First-principles data

Q: What does harmonic transition-state theory on RPBE//rev-vdW-DF2 give for *N$_{2}$H$_{4}$ → *NH$_{2}$NH + *H on C$_{2}$H$_{5}$*-precovered Ru(10$\bar{1}$5), 5.9 C$_{2}$H$_{5}$* nm⁻² (1.35 nm² cell) (remark: the layer rearranges into a lower form than its reference; the layer rearranges into a higher form than its reference, and a lower one may exist; the layer has a lower arrangement that the search missed; the barrier may be too high, as the path starts above the reactants' lowest state; the search may have missed a lower arrangement of the layer)?
A: The log10 of the backward rate constant in s⁻¹ (300 °C, per site at unit coverages) is 1.9.

Q: What does harmonic transition-state theory on r2SCAN+rVV10//rev-vdW-DF2 give for the reaction AlH(Cp)* → AlH* + (Cp)* on Al-terminated NiAl(100) (remark: the same calculation in rev-vdW-DF2 missed its lab check on barriers; the barrier may be far too high, as the path may not begin at the reactant's lowest pose; no saddle, as the path falls straight to the products)?
A: The log10 of the backward rate constant in s⁻¹ (300 °C, per site at unit coverages) is 2.2.

Q: What does harmonic transition-state theory on r2SCAN+rVV10//rev-vdW-DF2 give for HCl(ad) → Cl(ad) + H(ad) on the Si-terminated Mo$_{3}$Si(110) slab pre-dosed with 11.8 N per nm² (1.35 nm² cell) (remark: the same calculation in rev-vdW-DF2 missed its lab check on clean surfaces' barriers; the surface itself rearranges; the layer rearranges into a higher form than its reference, and a lower one may exist; the layer has a lower arrangement that the search missed; counts from the reactant's rearranged layer; the top may be too high, as its layer is in a higher form than the reactant's; may include a further rebuilding of the surface; the barrier may be far too high, as the top wasn't joined to the reactant; no saddle, as the path falls straight to the products)?
A: The log10 of the backward rate constant in s⁻¹ (300 °C, per site at unit coverages) is -16.4.

Q: What does harmonic transition-state theory on optB88-vdW//rev-vdW-DF2 give for CH$_{3}$CH$_{2}$OH(ads) → CH$_{2}$CH$_{2}$OH(ads) + H(ads) on Mo(110) at an O precoverage of 10.7 nm⁻² (1.12 nm² cell) (remark: the same calculation in rev-vdW-DF2 missed its lab check on clean surfaces' barriers; the layer rearranges into a lower form than its reference; the layer has a lower arrangement that the search missed; the layer rearranges into a higher form than its reference, and a lower one may exist)?
A: The log10 of the backward rate constant in s⁻¹ (300 °C, per site at unit coverages) is 4.7.

Q: What does harmonic transition-state theory on r2SCAN+rVV10//rev-vdW-DF2 give for O$_{3}$(a) → O$_{2}$(a) + O(a) on Ir(111) precovered with 1.9 hexafluoroacetylacetonato ligands/nm² (1.61 nm² cell, hfac: hexafluoroacetylacetonate) (remark: the same calculation in rev-vdW-DF2 missed its lab check on clean surfaces' barriers; no saddle, as the path falls straight to the products)?
A: The log10 of the backward rate constant in s⁻¹ (300 °C, per site at unit coverages) is -5.7 and the log10 of the reaction probability per collision from the gas (300 °C, if the layer doesn't block it) is 0.0.

Task: estimate the harmonic transition-state theory on RPBE//rev-vdW-DF2 result for the reaction Si3H8* → SiH3SiHSiH3* + H* on Si-terminated tetragonal MoSi2(112) precovered with 1.8 C6H6 per nm² (1.65 nm² cell) (remark: an adsorbed state may be short-lived).
Answer: log10 of the backward rate constant in s⁻¹ (300 °C, per site at unit coverages) -0.4

Q: What does harmonic transition-state theory on RPBE//rev-vdW-DF2 give for the decomposition of CoCl$_{2}$* to CoCl* + Cl* over silicon-terminated CoSi$_{2}$(111) with preadsorbed iodine (6.3 atoms/nm²) (1.12 nm² cell) (remark: the layer has a lower arrangement that the search missed; the saddle has no imaginary mode on a rigid slab; counts from the reactant's rearranged layer; the top may be too high, as its layer is in a higher form than the reactant's)?
A: The log10 of the backward rate constant in s⁻¹ (300 °C, per site at unit coverages) is 0.6 and the log10 of the reaction probability per collision from the gas (300 °C, if the layer doesn't block it) is -6.2.

Task: estimate the harmonic transition-state theory on RPBE//rev-vdW-DF2 result for CH$_{3}$CH$_{2}$OH(ads) → CH$_{3}$CHOH(ads) + H(ads) on acetylacetonate-covered Rh(111) (1.9 ligands/nm²) (1.57 nm² cell, acac: acetylacetonate).
Answer: log10 of the backward rate constant in s⁻¹ (300 °C, per site at unit coverages) 8.8